DFT results

Calculations on the elementary step MoO(OH)Br2* + * → MoO2Br2* + H* on Mo(321) with rev-vdW-DF2 (remark: this method puts whole depositions too far uphill) yield a ΔEr (each adsorbed species calculated separately) of -1.05 eV. With rev-vdW-DF2, we obtain for the reaction CH2C(C)C(CH2)CH2* + O* → CH2C(C)C(CH)CH2* + OH* on the Ru(10-15) surface (remark: not checked against measurements) a ΔEr (each adsorbed species calculated separately) of 0.17 eV. Calculations on the surface step Ir(CF3C(O)CC(CF3)O)(CO)2* → Ir(CO)2* + CF3C(O)CC(CF3)O* on the Ir(211) surface with optB88-vdW//rev-vdW-DF2 (remark: this method puts whole depositions too far uphill) yield a ΔEr (each adsorbed species calculated separately) of -0.95 eV. With rev-vdW-DF2, we obtain for loss of one H atom from adsorbed CH2NH to the surface, forming CH2N* and H*, on Si-terminated CoSi2(111) (remark: not checked against measurements) a ΔEr (each adsorbed species calculated separately) of 0.15 eV. Calculations on the reaction Ge-O-H* + Hf(NMe2)4 → Ge-O-Hf(NMe2)3* + HNMe2 (next cycle's ligand exchange; following O-H* + GeCl4 → O-GeCl3* + HCl and then O-GeCl3* + H2O → O-GeCl2(OH)* + HCl and then O-GeCl2(OH)* + H2O → O-GeCl(OH)2* + HCl and then O-GeCl(OH)2* + H2O → O-Ge(OH)3* + HCl; the grafted Ge is bonded to one O of the surface) on hydroxylated α-cristobalite SiO2(101) with 4.9 single silanols per nm² (1.63 nm² surface cell) with r2SCAN+rVV10 (remark: not checked against measurements; other bonds change too) yield an energy change on going from the separated reactants to the separated products of -1.34 eV. Calculations on the reaction APTES → C9H22NO3Si* + H* (by C-H scission; APTES = (3-aminopropyl)triethoxysilane) on W(110) (clean surface) (1.13 nm² supercell) with RPBE//r2SCAN+rVV10 (remark: not checked against measurements) yield an adsorbed-product state energy with respect to the isolated reactants (with annealing of the surface) of -0.29 eV. Calculations on the reaction Si(CH3)3(N(C(CH3)(NCH(CH3)2))(CH(CH3)2))* → iPr-amd* + Si(CH3)3* on Cu(111) (iPr-amd: N,N'-diisopropylacetamidinate) with rev-vdW-DF2 (remark: not checked against measurements) yield a ΔEr (each adsorbed species calculated separately) of -0.21 eV. Calculations on the reaction Si-N + HF → Si-F + H-N of one molecule with one Si-N bond in a-Hf2Si2O5N2 (2-bond average, typical sites) with r2SCAN+rVV10 (remark: this method missed its lab check on reaction energies; a learned potential made the glass; the search is unsure in glasses with a metal; many such bonds gave no path; at some sites the attacked bond doesn't fully break) yield an E(product) − E(empty glass) − E(free molecule) of -0.49 eV. Calculations on the dissociation of adsorbed SiF2I2 into adsorbed SiFI2 and adsorbed F on the Si-terminated (021) surface of C49-TiSi2 (indexed with a < c < b) with RPBE//rev-vdW-DF2 (remark: not checked against measurements) yield a ΔEr (each adsorbed species calculated separately) of -0.28 eV. Calculations on the reaction Hf(NMe2)4 → HfC8H24N4(H)* (in which the surface's O-H bond parts, with what it took from the surface in brackets; Hf(NMe2)4 = tetrakis(dimethylamido)hafnium) at a full inhibitor layer of hexamethyldisilazane (bound by SiMe3(NHSiMe3) + H* → SiC3H9* + SiC3H11N; 2.5 per nm²) on amorphous HfO2 with 6.7 OH per nm² (1.19 nm² cell) with HSE06-D3(BJ)//r2SCAN+rVV10 (remark: not checked against measurements; a product has no bond to the surface, and might desorb; one patch of a glass that a learned potential made) yield a reaction energy from the separated reactants to the adsorbed products of -0.76 eV. Calculations on the reaction Rh(acac)(CO)2* + O* → Rh(CH3C(O)CHC(CH2)O)(CO)2* + OH* on Rh(211) (acac: acetylacetonate) with optB88-vdW//rev-vdW-DF2 (remark: this method puts whole depositions too far uphill) yield a ΔEr (each adsorbed species calculated separately) of -0.31 eV. With r2SCAN+rVV10, we obtain for the reaction HfCpCl3 → Hf(C5H5)Cl2* + Cl* (HfCpCl3 = trichloro(cyclopentadienyl)hafnium) on bare TiN(100) (1.16 nm² cell) (remark: not checked against measurements) a reaction energy from the separated reactants to the adsorbed products of -2.48 eV.